Calculated properties

zinc-blende boron monophosphide(110) surface, 11.2 Å thick film; rev-vdW-DF2; electron affinity χ 5.47 eV